Simulation summary

zincblende SnGe
functional: PBE
electronic density of states near the Fermi level (within about 0.4 eV): 0.078 states/eV per atom
alloy formation energy referenced to the Fd-3m phases of germanium and tin: 28.43 meV per atom